Computed values

With r2SCAN+rVV10, we obtain for CuGa (space group P63/mmc) a bulk modulus of 119 GPa.
With r²SCAN, we obtain for TlHf2N3 (space group P-3m1) a magnetic moment of 0.0 μB/atom.
With r²SCAN, we obtain for ordered Cs0.5K0.5Ca3GeAs (space group P2/m) a volume of 34 Å³/atom.
Calculations on the (001) surface of Li2InBS3 (space group Pnma) with r2SCAN+rVV10 yield a surface energy of 0.3 J/m2.
With r²SCAN, we obtain for the (11-2) face of BaSrBiTaO6 (space group Pc) a surface energy of 0.7 J/m2.
Calculations on SnV2Br6 (space group C2/m) with r2SCAN+rVV10 yield a lead of parallel spins over the best other order of -105 meV per magnetic atom.
Calculations on Ti2VN3 (space group Pnma) with r²SCAN yield a formation energy of -1.7 eV/atom.
With the study of doping limits (r2SCAN+rVV10, against HSE06's band edges), we obtain for NaNbTe2 (space group R3m) a p-type doping limit above the valence-band top of -1.86 eV and a n-type doping limit below the conduction-band bottom of 0.92 eV.
With r²SCAN, we obtain for the (0001) face of KMg4P3 (space group R-3m) an ionization potential of 1.8 eV.
Calculations on the (201) face of Cd2GeTe4 (space group P-42m) with r2SCAN+rVV10 (remark: perhaps lowered by a distortion) yield a surface energy of 0.5 J/m2.
Calculations on YCoSi (space group P4/nmm) with r²SCAN yield a formation energy of -0.7 eV/atom.
Calculations on the (210) surface of LiPd2Si (space group Fm-3m) with r²SCAN yield a surface energy of 1.2 J/m2.
With r²SCAN, we obtain for NaBa2Y3Ag3Te9 (space group Cmcm) a shear modulus of 15 GPa and a Young's modulus of 38 GPa.
Calculations on Rb2S2 (space group P-62m) with r2SCAN+rVV10 yield a shear modulus of 8 GPa and a Young's modulus of 22 GPa.
With r²SCAN, we obtain for the (10-11) face of α-Ti3AlC2 a surface energy of 2.3 J/m2.
With r²SCAN, we obtain for Rb2MgAlGe2 (space group Pccm) a bulk modulus of 20 GPa.
With GGA-PBEsol, we obtain for Zr3Pd2N2 (space group R-3m) a bulk modulus of 183 GPa.
With r²SCAN, we obtain for the (10-1) face of Rb3Ca2SbO6 (space group C2/m) an ionization potential of 3.4 eV.
Calculations on La6Sc4GaAl4BO24 (space group I-4c2) with HSE yield a magnetic moment of 0.0 μB/atom.
With r2SCAN, against HSE06's band edges, we obtain for N on O's site in Sm2Zr2O5SeS (space group I4mm) (remark: 4f levels left out) a dopant acceptor level above the valence-band top of 0.23 eV and a defect's deepest level, from the nearer band edge of 0.23 eV.
Calculations on SbAsO4 (space group P21/m) with the RPA on parting layers (on PBEsol's orbitals, with r2SCAN+D4's spacing and relaxation) yield an exfoliation energy by the RPA of 24.8 meV/Å².
Calculations on PbSnTe2 (space group R-3m) with r2SCAN+rVV10 yield a shear modulus of 30 GPa and a Young's modulus of 73 GPa.
With r²SCAN, we obtain for Al3RhO6 (space group R3) a density of 5.14 g/cm³, an energy above competing phases of 51 meV/atom and a cohesive energy of 5.99 eV/atom.
Calculations on Li2CdTiO4 (space group I-42m) with HSE yield a calculated least direct gap of 5.34 eV.